First-principles data

With r2SCAN, we obtain for a (11-20) slab of Ir2 La3 Ni1 Zn3 (space group P-62m) (outermost layer a half-occupied layer of Zn, subsurface 2 Zn) a vacuum work function of 4.10 eV.
With r2SCAN, we obtain for a (010) slab of Nb1 Pt3 (space group Pmmn) (outermost layer NbPt, subsurface 2 Pt) a vacuum work function of 4.13 eV.